gas-phase abstraction Ru(cod)(CO)3 + Cl → Ru(cyclo[CH2CH2CHCHCH2CHCHCH])(CO)3 + HCl, cod: 1,5-cyclooctadiene / transition-state theory with Eckart tunneling on ωB97M-V//ωB97X-D3(BJ) (remark: not checked against measurements; in ωB97M-V at 300 °C it's limited by collisions, so only an upper bound; overstated, as the saddle lies below the reactants) / base-10 logarithm of the limiting high-pressure rate constant k∞ in cm³ molecule⁻¹ s⁻¹ at 100 °C: -9.4 / base-10 logarithm of the limiting high-pressure rate constant k∞ in cm³ molecule⁻¹ s⁻¹ at 200 °C: -9.4 / base-10 logarithm of the limiting high-pressure rate constant k∞ in cm³ molecule⁻¹ s⁻¹ at 300 °C: -9.3 / base-10 logarithm of the limiting high-pressure rate constant k∞ in cm³ molecule⁻¹ s⁻¹ at 400 °C: -9.3
ZnO:Hf (P63mc, [Hf] = 2.6×10²¹ cm⁻³, 6.25% of Zn sites), non-SOC calculation, ordered array of charge-neutral dopants, undoped r2SCAN cell parameters, dopant point group 3m / r2SCAN meta-GGA (remark: not checked against measurements; another form is close in energy, and other methods may prefer it) / dopant scattering strength for electrons 1.05 eV from the band edge at scattering vector 0.60 Å⁻¹, as rms matrix element times cell volume: 39 eV Å³
orthorhombic HfO2 in Pca21, no. 29, substitutional Y on the Hf site (YHf), charge +1, spin 1, about C1 symmetry, nucleus: O with 3 Hf at 2.07 to 2.18 Å, 6.69 Å from the atom with the most spin / r2SCAN on HSE06 geometries (remark: a lower, rearranged state exists; the defect's images may have set the spin's place; the electron may be partly the host's own) / ¹⁷O nuclear quadrupole coupling e²Qq/h: 0.78 MHz / net spin within the atom's Voronoi cell: 0.057 electrons
monoclinic BiSbTe3 in P2/m, no. 10, O interstitial (O_i), alloy with an ordered atomic arrangement / HSE06 hybrid DFT / r_min(O–Te), charge state q = 0: 1.93 Å / r_min(O–Sb), charge state q = -2: 2.04 Å
hexagonal NbSi2 in P6222, no. 180, free-standing [10-10] nanowire (d = 0.58 nm), 15 atoms per unit cell, composition Nb5Si10, T = 300 K, transport along the wire axis / PBEsol on rescaled r2SCAN geometries (remark: not checked against measurements; partly reconstructed from the ideal cut) / conductance in the ballistic limit: 0.987 G₀ / ballistic conductance per unit cross-sectional area: 0.292 ×10¹⁵ S/m² / ballistic conductance per unit area relative to bulk: 0.838 / conductivity ratio σ/σ_bulk assuming equal, constant relaxation times: 0.366
step Ru(CH2CHCHCH2)(CO)3* + O* → Ru(CH2CHCHCH2)(CO)2* + CO2* on Ru(0001) with a preadsorbed O coverage of 10.1 nm⁻², slab cell with a surface area of 1.59 nm² / harmonic transition-state theory on r2SCAN+rVV10//rev-vdW-DF2 (remark: the same calculation in rev-vdW-DF2 missed its lab check on clean surfaces' barriers; a ligand is bound by another atom than usual; the barrier may be too high, as the path starts above the reactants' lowest state; the barrier may be too low, as DFT didn't follow the whole path; a lower path may have been missed; may be too fast, as any rise to the separated fragments isn't counted) / log10 of the forward reaction rate per site in s⁻¹ at unit coverages and 200 °C: -9.5 / log10 of the forward reaction rate per site in s⁻¹ at unit coverages and 300 °C: -5.1 / log10 of the forward reaction rate per site in s⁻¹ at unit coverages and 400 °C: -2.0
a-InGaZnO (In:Ga:Zn = 2:1:3), In atom (bonded to 5 O; 3.08 Å from the defect) (the higher in coupling of 2 such) at an O vacancy with one H 3.6 Å away (charge -1; as H on metal; the missing O was bonded to 1 In, 2 Ga and 1 Zn; the metals nearest to the vacant site are Ga at 1.3 Å, In at 1.7 Å, Zn at 2.7 Å, Ga at 3.1 Å and Zn at 3.3 Å) / HSE06 on r2SCAN geometries (remark: such values missed their lab check, which had only other elements; a learned potential made the glass; metals trap two of the electrons, and in HSE06 such forms are almost never as stable as charge +1) / ¹¹⁵In quadrupole coupling C_Q (eQV_zz/h): 199 MHz
gas-phase protonolysis Ir(acac)(CO)2 + PH3 → Ir(PH2)(CO)2 + Hacac, Hacac: acetylacetone (enol), acac: acetylacetonate / ωB97X-D3(BJ) / entropy of activation at 298 K and 1 bar (singlet pathway, from separated reactants): -134.3 J/(mol K) / zero-point energy of the singlet transition state relative to the separated reactants: -2.7 kJ/mol
Si(100)-p(2×2) + 13.5 N/nm², adsorbed on the bare buckled-dimer surface, 1.18 nm² slab cell / HSE06//r2SCAN+rVV10 (remark: a rebuilt layer, which a real surface needn't reach; r2SCAN+rVV10 missed its lab check on level shifts) / vacuum level offset between the modified and unmodified surfaces (modified minus unmodified), referenced to the bulk-like region of the slab: -0.37 eV
amorphous InGaZnO4 with a low mass density of 5.24 g cm⁻³, O atom (bonded to 3 In; 2.96 Å from the defect) at an O vacancy with one H 3.7 Å away (charge -1; as H on metal; the missing O was bonded to 1 In and 2 Zn; the metals nearest to the vacant site are In at 1.7 Å, Zn at 1.8 Å, Zn at 1.9 Å, Zn at 2.5 Å and Zn at 3.2 Å) / r2SCAN meta-GGA (remark: not checked against measurements; a learned potential made the glass; metals trap two of the electrons, and in HSE06 such forms are almost never as stable as charge +1; without the cell's charged background, about 0.2 eV higher per unit of positive charge; with the core hole its sign may differ) / O 1s binding energy shift without final-state effects, relative to the O average in the defect-free film: -0.41 eV / initial-state O 1s core-level shift (CLS) from the same atom's binding energy in the pristine structure: -0.03 eV
reaction Al(C2H5)* + H* → Al* + C2H6* on Al/Cu-terminated η2-CuAl(001) (axes b < c < a) / rev-vdW-DF2 (remark: this method puts whole depositions too far uphill) / energy of reaction with all species adsorbed separately: -0.15 eV
Al- and Mo-codoped o-HfO2 (Pca2₁), Al at 6.25% and Mo at 3.12% of the cation sublattice, cell relaxed to zero stress, single Hf29Al2MoO64 SQS, all units switched together via the tetragonal structure / DFT-LDA (remark: the same calculation in r2SCAN+rVV10 missed its lab check; the tetragonal structure is distorted; real films switch at far lower fields) / Ec,int from the path's maximum slope, forward direction: 10.1 MV/cm / backward-switching intrinsic Ec, from the steepest gradient of the energy–polarization path: 13.5 MV/cm
formation of Ta(NH)I2* and HI* from Ta(NH)I3* and H* on the nitrogen-terminated (10-11) facet of ε-TaN / harmonic transition-state theory on RPBE//rev-vdW-DF2 (remark: a pose with a barely broken bond is lower; the barrier may be far too high, as the path may not begin at the reactant's lowest pose) / log10 of the forward reaction rate per site in s⁻¹ at unit coverages and 200 °C: -16.1 / log10 of the forward reaction rate per site in s⁻¹ at unit coverages and 300 °C: -11.0 / log10 of the forward reaction rate per site in s⁻¹ at unit coverages and 400 °C: -7.4
H interstitial in amorphous In-Ga-O (In:Ga = 1:2), model 8 (180 atoms/cell) / HISS + transition-state theory with r2SCAN prefactors (remark: a learned potential made the glass; the activation energy is too high, to judge by measurements) / log₁₀(D₀ / cm² s⁻¹) for charge state +1, 100–400 °C: -0.4
rhombohedral Bi2Se3, substitutional As on the Se site (AsSe), Wyckoff position 6c, coordinated by 3 Bi at an average distance of 2.85 Å / HSE06 hybrid DFT / r_min(As–Se), charge state q = +5: 2.38 Å / arsenic displacement from the lattice site in the +5 charge state: 1.69 Å / r_min(As–Bi), charge state q = -1: 2.78 Å / arsenic displacement from the lattice site in the -1 charge state: 0.19 Å
tetragonal (P42/nmc) Hf0.5Zr0.5O2 with Sr on 3.12% of the cation sites and compensating vacancies on 1.56% of the O sites, clamped to the polar phase's (111) plane at 0% biaxial strain, in its own lowest orientation, one quasi-random Zr16Hf15SrO63 cell / r2SCAN+rVV10 / effective coordination number of Sr: 7.1 / average first-shell bond length of Sr: 2.462 Å / average first-shell bond length of Hf: 2.130 Å